Calculations on MgFe2PdO6 (No. 146) with r2SCAN yield a density of 5.48 g/cm³, an energy above competing phases of 51 meV/atom and a cohesive energy of 4.77 eV/atom.

With r2SCAN, we obtain for NbRhSi (No. 62) a density of 8.47 g/cm³, an energy above competing phases of -150 meV/atom, a cohesive energy of 6.45 eV/atom and a states at Fermi level of 0.19 per eV per atom.

Calculations on 4H-SiC (P63mc) with r2SCAN yield a density of 3.22 g/cm³, an energy above competing phases of -299 meV/atom and a cohesive energy of 6.44 eV/atom. Measurements on it find a density of 3.18 g/cm³ (4-layer polytype, ceramic, sintered, mixed 4H/6H, powder with 0.38 wt% O). Measurements on SiC (phase not stated) find a cohesive energy of 6.34 eV per atom (bulk 3D crystal).

With r2SCAN+rVV10, we obtain for RbLaAg2Sb2 (No. 164) a density of 6.25 g/cm³, an energy above competing phases of -14 meV/atom and a cohesive energy of 3.53 eV/atom.

With r2SCAN, we obtain for Ta24W7Ga (No. 225) a density of 17.06 g/cm³, an energy above competing phases of 43 meV/atom, a cohesive energy of 7.84 eV/atom and a states at Fermi level of 0.84 per eV per atom.

With r2SCAN, we obtain for Pd5GaAs (No. 123) a density of 10.42 g/cm³, an energy above competing phases of -17 meV/atom, a cohesive energy of 4.25 eV/atom and a states at Fermi level of 0.12 per eV per atom.

With r2SCAN+rVV10, we obtain for FeTaNb2Se10 (Pm) a density of 6.51 g/cm³, an energy above competing phases of 15 meV/atom, a cohesive energy of 4.57 eV/atom and a states at Fermi level of 0.29 per eV per atom.

With r2SCAN, we obtain for Zn2SiS4 (I-42m) a density of 3.29 g/cm³, an energy above competing phases of 5 meV/atom and a cohesive energy of 3.66 eV/atom.

Calculations on YPd (No. 63) with r2SCAN yield a density of 7.27 g/cm³, an energy above competing phases of -62 meV/atom, a cohesive energy of 5.03 eV/atom and a states at Fermi level of 0.65 per eV per atom.

With r2SCAN, we obtain for Co3Be5 (No. 65) a density of 5.55 g/cm³, an energy above competing phases of -5 meV/atom, a cohesive energy of 4.37 eV/atom and a states at Fermi level of 0.20 per eV per atom.

With r2SCAN+U, we obtain for ZnMoO2 (R-3m) a density of 5.97 g/cm³, an energy above competing phases of 293 meV/atom and a states at Fermi level of 0.15 per eV per atom.

With r2SCAN, we obtain for Mn2FeB2 (P4/mbm) a density of 6.97 g/cm³, an energy above competing phases of 34 meV/atom, a cohesive energy of 5.03 eV/atom and a states at Fermi level of 0.52 per eV per atom.

Calculations on Ca10AlTi8TaSi10O50 (No. 2) with r2SCAN+U yield a density of 3.74 g/cm³ and an energy above competing phases of 1 meV/atom.

Calculations on Mg3Pt3Zn2 (Immm) with r2SCAN yield a density of 10.78 g/cm³, an energy above competing phases of 18 meV/atom, a cohesive energy of 3.86 eV/atom and a states at Fermi level of 0.25 per eV per atom.

Calculations on In2AsSe (No. 123) with r2SCAN yield a density of 6.71 g/cm³, an energy above competing phases of 122 meV/atom, a cohesive energy of 2.96 eV/atom and a states at Fermi level of 0.22 per eV per atom.

With r2SCAN+U, we obtain for Sr16MnCr7Sb8O48 (No. 87) a density of 6.03 g/cm³ and an energy above competing phases of 2 meV/atom.

With r2SCAN+rVV10, we obtain for Y5TeSe4 (C2/m) a density of 5.98 g/cm³, an energy above competing phases of 33 meV/atom, a cohesive energy of 5.43 eV/atom and a states at Fermi level of 0.48 per eV per atom.

Calculations on Y3In (No. 194) with r2SCAN yield a density of 5.43 g/cm³, an energy above competing phases of 20 meV/atom, a cohesive energy of 4.04 eV/atom and a states at Fermi level of 0.76 per eV per atom.

With r2SCAN, we obtain for potassium pyrotellurite (No. 14) a density of 4.24 g/cm³, an energy above competing phases of -20 meV/atom and a cohesive energy of 3.76 eV/atom.

Calculations on PtIr7N16 (P1) with r2SCAN yield a density of 13.23 g/cm³, an energy above competing phases of 363 meV/atom, a cohesive energy of 5.15 eV/atom and a states at Fermi level of 0.14 per eV per atom.

Calculations on Cu2Ge3O8 (No. 12) with r2SCAN+U yield a density of 5.87 g/cm³ and an energy above competing phases of 61 meV/atom.

With r2SCAN, we obtain for W2P3 (No. 12) a density of 9.83 g/cm³, an energy above competing phases of 24 meV/atom, a cohesive energy of 5.62 eV/atom and a states at Fermi level of 0.30 per eV per atom.

Calculations on Hf5Sn4 (No. 193) with r2SCAN+rVV10 yield a density of 11.83 g/cm³, an energy above competing phases of -34 meV/atom, a cohesive energy of 5.74 eV/atom and a states at Fermi level of 0.41 per eV per atom.

With r2SCAN, we obtain for AgMgGaTe3 (No. 8) a density of 5.08 g/cm³, an energy above competing phases of 29 meV/atom and a cohesive energy of 2.92 eV/atom.